DFT results

ωB97M-V/SMD//B3LYP-D4 gives the aqueous oxidation of the Ge-Si bond of Ge(OSiH3)(SiH3)2-SiH3 (a cluster model of SiGe under its native oxide) by peracetic acid (3 further explicit waters, etchant at 1 mol/L, multistep oxidation) (remark: this method missed its lab check; the change with temperature is unreliable; ωB97M-V's barriers for Ge and SiGe are far above those from measured etch rates) a ΔG‡ at 80 °C (maximum rise in G from the reactants or any prior minimum) of 95.6 kJ/mol and a log10 of the reaction rate per bond in 1/s from the Eyring equation at 80 °C with 1 M etchant of -1.3.
r2SCAN ΔSCF on HSE06 geometries gives an O atom (bonded to 1 H at 0.96 Å and 1 Si at 1.60 Å with an angle of 119°; 4.8 Å from the defect's centre; 3.5 Å into the amorphous SiO2 from the interface at the Si face (0001) of 4H-SiC) at an O vacancy (charge 0; 3.8 Å into the amorphous SiO2 from the interface at the C face (000-1) of 4H-SiC) in a stack of SiO2/4H-SiC stack with (0001) and (000-1) interfaces (remark: atoms' shifts narrowly missed their lab check; one small model of the interface) an O 1s CLS vs. mean BE inside defect-free a-SiO2 of -0.30 eV.
CCSD(T)//ωB97X-D3(BJ) predicts that the gas-phase dissociation SiMe2(SMe) → SiMe(SMe) + CH3 (remark: not checked against measurements) has an energy required to break the bond at T = 0 K of 2.11 eV.
r2SCAN+rVV10//rev-vdW-DF2 gives AlH(CH3)Cl adsorbed on IrAl(110) exposing both Al and Ir atoms (remark: the same calculation in rev-vdW-DF2 missed its lab check on binding energies; a bond is so stretched that an adsorbate may be little more than its pieces) a harmonic Gibbs free energy of adsorption at 10 Pa and 200 °C of -2.10 eV, a harmonic Gibbs free energy of adsorption at 10 Pa and 300 °C of -1.83 eV and a harmonic Gibbs free energy of adsorption at 10 Pa and 400 °C of -1.57 eV.